First-principles data

PBE0-D3(BJ) gives gaseous NbCl5(NCMe) (NCMe: acetonitrile) a shortest center-to-ligand Nb-Cl distance of 2.258 angstrom, a largest Nb-Cl separation between central Nb and a ligand Cl of 2.324 angstrom, a Nb-L bond length (L bound through N) of 2.299 angstrom, an IAO net atomic charge on the central niobium atom of 1.30 e and a q_Bader(Nb), central atom of 2.52 e. PBE0-D3(BJ) predicts that gaseous [NbCl5]2 has a shortest center-to-ligand Nb-Cl distance of 2.256 angstrom, a largest Nb-Cl separation between central Nb and a ligand Cl of 2.557 angstrom, an IAO net atomic charge on the central niobium atom of 1.26 e, a q_Bader(Nb), central atom of 2.47 e and a separation of the two central atoms of 3.970 angstrom. PBE0-D3(BJ) gives gaseous NbCl5(NHMe2) a shortest center-to-ligand Nb-Cl distance of 2.266 angstrom, a largest Nb-Cl separation between central Nb and a ligand Cl of 2.339 angstrom, a Nb-L bond length (L bound through N) of 2.399 angstrom, an IAO net atomic charge on the central niobium atom of 1.31 e and a q_Bader(Nb), central atom of 2.50 e.